formula  space group  observed  theory  result
KBiMnCl6  P-31c  -  r²SCAN+U+rVV10  saturation magnetisation μ_0M_s 0.22 T
Cr2CoRu  Pmmm  -  r2SCAN  saturation magnetisation μ_0M_s 0.68 T; spin polarization at the Fermi level 3 %
Fe3Pt3Cu2  Immm  -  r2SCAN  saturation magnetisation μ_0M_s 1.13 T; spin polarization at the Fermi level -29 %
Ce6Os2Pb  C2/m  -  r2SCAN  saturation magnetisation μ_0M_s 0.21 T; spin polarization at the Fermi level 49 %
CaNpZrO6  P-31c  -  r²SCAN+U  saturation magnetisation μ_0M_s 0.089 T
RbCeCoS3  Cmcm  -  r²SCAN+rVV10  saturation magnetisation μ_0M_s 0.15 T; spin polarization at the Fermi level -100 %
Cs2(AsF6)F2  C2/m  -  r2SCAN  saturation magnetisation μ_0M_s 0.048 T
CuAl(SO4)2Cl·14H2O  P-1  -  r²SCAN+U+rVV10  saturation magnetisation μ_0M_s 0.023 T
Ba4GdMn3O12  R-3m  -  r²SCAN+U  saturation magnetisation μ_0M_s 0.37 T; spin polarization at the Fermi level 97 %
In2V2O7  Fd-3m  -  r²SCAN+U  saturation magnetisation μ_0M_s 0.20 T
Rb2PuHCl6  P-1  -  r²SCAN+rVV10  saturation magnetisation μ_0M_s 0.20 T
Tl2Cd3PuF12  R-3m  -  r²SCAN+U  saturation magnetisation μ_0M_s 0.12 T
MnPd7  Cmmm  -  r2SCAN  saturation magnetisation μ_0M_s 0.64 T; spin polarization at the Fermi level -58 %
CsEuS2  R-3m  -  r²SCAN+rVV10  saturation magnetisation μ_0M_s 0.58 T; spin polarization at the Fermi level 100 %
Fe3Si  Immm  Fe3Si (Fm-3m): saturation magnetisation 1.24 T  r2SCAN  saturation magnetisation μ_0M_s 1.85 T; spin polarization at the Fermi level -30 %
Ba3Zn2  P4/mmm  -  r2SCAN  saturation magnetisation μ_0M_s 0.002 T; spin polarization at the Fermi level -15 %
HfTaC  P3m1  -  r2SCAN  saturation magnetisation μ_0M_s 0.095 T; spin polarization at the Fermi level -26 %
Fr3NaCd2F9  P-3m1  -  r2SCAN  saturation magnetisation μ_0M_s 0.042 T; spin polarization at the Fermi level -100 %
Na2NiRh3F12  R-3m  -  r²SCAN+U  saturation magnetisation μ_0M_s 0.041 T; spin polarization at the Fermi level -100 %
KMnPaO5  C2/c  -  r²SCAN+U  saturation magnetisation μ_0M_s 0.27 T
MnB2  Immm  MnB2 (P6/mmm): saturation moment per atom 0.19 μB (per Mn atom, corrected for Mn3B4 impurity)  r2SCAN  saturation magnetisation μ_0M_s 0.19 T; spin polarization at the Fermi level 48 %
SrPdCr2O8  P-3  -  r2SCAN  saturation magnetisation μ_0M_s 0.13 T
FePd2Pt6  P4_2/mnm  -  r2SCAN  saturation magnetisation μ_0M_s 0.51 T; spin polarization at the Fermi level -9 %
Rb3Tl3CrCl8  C2/m  -  r²SCAN+U+rVV10  saturation magnetisation μ_0M_s 0.091 T